Computed values

- LiMg3IrPtGa2 (P-4m2), (112) surface: r2SCAN+rVV10 work function Φ 4.1 eV
- BiSb3Te3 (R-3m, #166), (0001)-oriented surface: r2SCAN+rVV10 γ_surf 0.2 J m⁻²
- CoRh3 (P6_3/mmc, #194), interstitial H: DFT-r2SCAN change in total cell magnetisation on addition of one hydrogen atom 0.10 μB, loss of net moment upon insertion of a single hydrogen atom -0.10 μB
- Co2SiP (P2_1/c, #14), (210)-oriented surface: PET-MAD, on structures that it relaxed and DFT didn't (remark: on (210), with the saddle 0.57 eV below the gas) dissociative adsorption barrier of gas-phase H2O (MLIP, on MLIP-relaxed structures) 0.00 eV
- Zn8Se7S (F-43m), (331) surface: DFT-r2SCAN γ_surf 0.6 J m⁻²
- Zr10Ga4Sn3N (P31m, #157), without spin polarization: DFT-r2SCAN crystallographic density Dx 7.20 g/cm^3, atomisation energy per atom 5.35 eV/atom, Fermi-level density of states 0.446 per eV per atom
- Sr5Ge2Te2 (Cmce, #64), neutral vacant Te site: r2SCAN+rVV10 total magnetic moment difference (cell with one vacancy minus perfect cell) 0.00 μB
- TbEr3Br6 (P2/m): r2SCAN+rVV10 crystallographic density Dx 6.56 g/cm^3, formation energy with respect to competing phases -1 meV per atom
- MgMnO2 (R-3m, #166): r2SCAN+U ΔHf -2.5 eV/atom
- CuO2 (P21/c): r2SCAN+U+rVV10 magnetic moment per atom 0.0 Bohr magnetons per atom
- KTi4O3N2 (P-6m2, #187): r2SCAN+rVV10 magnetic moment per atom 0.0 Bohr magnetons per atom
- ZnBe3Te4 (P3m1, #156): DD-r2SCANH with spin-orbit coupling calculated energy band gap 2.6 eV
- Ni4AgBi5 (Cmcm, #63): r2SCAN+rVV10 ΔHf 0.0 eV/atom
- Ba2ScZrSn2 (P-4m2): r2SCAN+rVV10 atomic volume 34 A^3/atom
- Y2Co3Ni (R-3m, #166): DFT-r2SCAN crystallographic density Dx 7.38 g/cm^3, formation energy with respect to competing phases 33 meV per atom, atomisation energy per atom 4.69 eV/atom, Fermi-level density of states 0.30 per eV per atom
- SnGe2 (P-3m1), (10-13) surface: DFT-r2SCAN work function Φ 4.7 eV
- Ag2HgGeS4 (Pc, #7): DFT-r2SCAN ΔHf -0.3 eV/atom
- Ag23CuS8Br8 (Cm, #8): r2SCANh calculated energy band gap 1.5 eV
- CaBi2O4 (C2/m, #12): r2SCAN+rVV10 rigidity modulus 21 GPa, E 53 GPa
- Hf9N10 (P-1): DFT-r2SCAN ΔHf -1.9 eV/atom
- K8Li4Ba3Ni3As6S6 (Pmma, #51): DFT-r2SCAN magnetic moment per atom 0.0 Bohr magnetons per atom
- SrHfAsN (P4/nmm, #129), neutral vacant N site, nitrogen-rich environment: DFT-r2SCAN formation energy E_f 4.0 eV
- IrMo17S36 (Cm): HSE06+D3 crystallographic density Dx 5.48 g/cm^3, formation energy with respect to competing phases 68 meV per atom
- tricalcium tungstate (Ca3WO6) (R-3, #148): DFT-r2SCAN ΔHf -3.1 eV/atom; vs measured: Ca3WO6 (P21/c): formation enthalpy -2933 kJ/mol, or -3.0399 eV/atom (298 K)